{"formula": "La12Sn3Al", "sg": "P4/mmm, No. 123", "case": "constrained to the La12Zn3Al lattice", "xc": "r²SCAN+SOC", "near-Fermi-level density of states (DOS, window half-width ≈ 0.4 eV) [states/eV per atom]": 1.113}
{"formula": "CoAuCuBi3", "sg": "P-3m1, No. 164", "case": "biaxially strained by -1.6% in the (11-20) plane", "xc": "DFT-PBEsol", "near-Fermi-level density of states (DOS, window half-width ≈ 0.4 eV) [states/eV per atom]": 0.650, "strain-induced change in total energy [meV/atom]": 4.195, "average in-plane stress (tensile positive) [GPa]": -1.949}
{"formula": "TiNb3Pd12", "sg": "P-3m1", "case": "on the lattice of Zr3TiPd12", "xc": "HSE03", "near-Fermi-level density of states (DOS, window half-width ≈ 0.4 eV) [states/eV per atom]": 0.741}
{"formula": "UAuSb2", "sg": "P4/nmm, No. 129", "case": "biaxially strained by +3% in the (001) plane", "xc": "DFT-r2SCAN", "near-Fermi-level density of states (DOS, window half-width ≈ 0.4 eV) [states/eV per atom]": 0.815, "maximum local spin moment [Bohr magnetons]": 2.465}
{"formula": "Ba3FeSn2O9", "sg": "P-3m1", "case": "+1.6% uniaxial strain along [11-20]", "xc": "DFT-r2SCAN", "near-Fermi-level density of states (DOS, window half-width ≈ 0.4 eV) [states/eV per atom]": 0.116, "near-E_F spin polarization [%]": 75.62, "maximum local spin moment [Bohr magnetons]": 3.519, "strain-induced change in total energy [meV/atom]": 2.133, "uniaxial stress (+ tensile, − compressive) [GPa]": 3.390}
{"formula": "HfSnTe4", "sg": "P-3m1, No. 164", "xc": "rev-vdW-DF2", "near-Fermi-level density of states (DOS, window half-width ≈ 0.4 eV) [states/eV per atom]": 0.413}
{"formula": "Co3Au3In2", "sg": "Pm, No. 6", "xc": "BEEF-vdW", "near-Fermi-level density of states (DOS, window half-width ≈ 0.4 eV) [states/eV per atom]": 0.963, "maximum local spin moment [Bohr magnetons]": 1.494}
{"formula": "GeSc2S2Te2", "sg": "Pmm2, No. 25", "case": "pressurized to 0.5 GPa", "xc": "GAM", "remark": "doubtful", "near-Fermi-level density of states (DOS, window half-width ≈ 0.4 eV) [states/eV per atom]": 0.135}